BeAu₂SnS₄ (No. 82) was studied in DFT (r2SCAN), where its hole effective mass (harmonic mean over directions) equals 0.246 m_e. PdSnBi₂ (No. 65) (on the lattice of PdSnSb2) was studied in DFT (PBEsol), where its lowest zone-center optical phonon frequency (negative if imaginary) equals 32.58 1/cm.